Computed values

xenotime-type dysprosium arsenate was studied in r²SCAN, where its c_v at 298 K equals 0.365 J/g·K.
Within r²SCAN, KCuGaF6 in P21/c is found to have a c_v at 298 K of 0.667 J/g·K.
monoclinic C7H7ClCoN2O4 in C2/c, No. 15 was studied in r²SCAN+rVV10, where its c_v at 298 K equals 0.845 J/g·K.
hexagonal La3CdAlS7 in P6_3, No. 173 was studied in r²SCAN, where its c_v at 298 K equals 0.352 J/g·K.
Within r²SCAN, monoclinic ZnInGaSe2S2 in C2, No. 5 is found to have a c_v at 298 K of 0.342 J/g·K.
triclinic LiNi(SO4)F (lithium nickel fluorosulfate) in P-1, No. 2 was studied in r²SCAN+U, where its c_v at 298 K equals 0.753 J/g·K.
Within r²SCAN, tetragonal Mg2NF in I4_1/amd, No. 141 is found to have a c_v at 298 K of 0.948 J/g·K.
monoclinic Li4FeSbO6 in C2, No. 5 was studied in r²SCAN+U, where its c_v at 298 K equals 0.756 J/g·K.
monoclinic ScGaAl2S6 in C2/c, No. 15 was studied in r²SCAN, where its c_v at 298 K equals 0.602 J/g·K.
tetragonal ZnNiFeF6 in P4_2nm, No. 102 was studied in r²SCAN+U, where its c_v at 298 K equals 0.653 J/g·K.
Within r²SCAN, A-type praseodymium(III) oxide in P-3m1, No. 164 is found to have a c_v at 298 K of 0.318 J/g·K.
orthorhombic Zn2VO4 in Imma, No. 74 was studied in r²SCAN+U, where its c_v at 298 K equals 0.554 J/g·K.
Within r²SCAN+rVV10, monoclinic BaSnS2 in Pm, No. 6 is found to have a c_v at 298 K of 0.296 J/g·K.
orthorhombic K(NH3)2NH2 in C222_1, No. 20 was studied in r²SCAN+rVV10, where its c_v at 298 K equals 1.66 J/g·K.
Within r²SCAN, orthorhombic Rb2TiO3 (rubidium metatitanate) in Cmce, No. 64 is found to have a c_v at 298 K of 0.465 J/g·K.
Within r²SCAN, orthorhombic Mg2GaPN4 in Pmn2_1, No. 31 is found to have a c_v at 298 K of 0.621 J/g·K.
Within r²SCAN, monoclinic Mg3PdO2(BO3)2 in C2/m, No. 12 is found to have a c_v at 298 K of 0.681 J/g·K.
Within r²SCAN+rVV10, trigonal BaSr2S3 in P-3m1, No. 164 is found to have a c_v at 298 K of 0.348 J/g·K.
rhombohedral ordered CdTe0.5Se0.5 in R3m, No. 160 was studied in r²SCAN+rVV10, where its c_v at 298 K equals 0.224 J/g·K.
orthorhombic Ca2MnAs2 in Ibam, No. 72 was studied in r²SCAN, where its c_v at 298 K equals 0.415 J/g·K.
Within r²SCAN+U, triclinic Mg4FeO5 in P-1, No. 2 is found to have a c_v at 298 K of 0.811 J/g·K.
titanite-type CaAlSiO4F was studied in r²SCAN, where its c_v at 298 K equals 0.753 J/g·K.
alpha-tellurium dioxide was studied in r²SCAN, where its c_v at 298 K equals 0.373 J/g·K.
cubic lutetia was studied in r²SCAN, where its c_v at 298 K equals 0.253 J/g·K.
orthorhombic ordered Mg0.5Hg0.5S in Pna2_1, No. 33 was studied in r²SCAN, where its c_v at 298 K equals 0.314 J/g·K.
monoclinic GdMoN3 in C2/c, No. 15 was studied in r²SCAN, where its c_v at 298 K equals 0.314 J/g·K.
Within r²SCAN+rVV10, orthorhombic BaSn2S5 in Pccn, No. 56 is found to have a c_v at 298 K of 0.342 J/g·K.
Within r²SCAN, orthorhombic BaAg2TiS4 in I222, No. 23 is found to have a c_v at 298 K of 0.348 J/g·K.
Within r²SCAN, rhombohedral Sr2CaTeO6 in R-3, No. 148 is found to have a c_v at 298 K of 0.450 J/g·K.
trigonal Cs2NbF6 in P-3m1, No. 164 was studied in r²SCAN, where its c_v at 298 K equals 0.425 J/g·K.
triclinic ZnVO3 in P-1, No. 2 was studied in r²SCAN+U, where its c_v at 298 K equals 0.571 J/g·K.
Within r²SCAN, orthorhombic Zn(OH)F (zinc hydroxyfluoride) in Pnma, No. 62 is found to have a c_v at 298 K of 0.688 J/g·K.